First-principles data

Formula	Symmetry	System	Functional	Remark	Workfunction [eV]
Nb2Se3	-	2D form	PBEsol	doubtful	5.15
AgPdSrAs2	P4/nmm	(100) slab, 6.6 Å thick layer	HSE06	-	4.36
ZnNi4	I4/m	(110) slab, 11.8 Å thick layer	optPBE-vdW	-	4.72
Mg3RhCu2In3	-	(10-10) film, about 13 Å thick (on the ordered crystal's own axes), with Ga for the outermost In	PBEsol	-	3.93
Au2MgCa	P4/mmm	(110) slab, 12.1 Å thick layer	rVV10	-	3.58
Ni3Rh	I4/mmm	(100) slab, 3.5 Å thick layer	HSE06	-	4.53
AlZnCa	-	slab model of the (100) surface, ~9 Å thick, indexed on the ordered crystal's axes, outermost Al replaced by Ga	r2SCAN	-	3.67
NiRuW2	-	slab model of the (100) surface, ~8 Å thick ({110} of the parent tetragonal lattice), outermost Ni replaced by Co	r2SCAN	-	4.68
Au5Ta	P4/mmm	(110) slab, 4.1 Å thick layer	r2SCAN	-	4.91
Au3CuIn	Pmmn	(001) surface, 15.6 Å film	PBEsol	-	4.15
MoZr2Si6	C222	(001) slab, 20.0 Å thick layer	LDA	-	3.76
NiPd5GeSi2	Amm2	(010) slab, 11.3 Å thick layer	PBEsol	-	4.82
LaIrZn	-	(11-20) film, about 11 Å thick	r2SCAN	-	3.39
NiNbSi	Pnma	(001) slab, 7.0 Å thick layer	SG4	-	4.09
GaRh3	I4/mmm	(100) slab, 5.7 Å thick layer	r2SCAN	-	4.90
Ni5Pt2Fe2	-	slab model of the (100) surface, roughly 12 angstroms thick, using the ordered phase's crystallographic axes	LDA	-	5.23